DFT results

Ru(hfac)2(CO)2 adsorbed on Ru(0001) precovered with 3.8 NH per nm², 1.59 nm² cell, hfac: hexafluoroacetylacetonate by rev-vdW-DF2 -> shortest bond from adsorbate Ru to surface Ru 2.96 Å, shortest bond from adsorbate C to surface Ru 2.04 Å, shortest bond from adsorbate O to surface Ru 2.12 Å, longest Ru-C bond length within the adsorbate 2.16 Å, longest C-O bond length within the adsorbate 1.41 Å, longest Ru-O bond length within the adsorbate 2.19 Å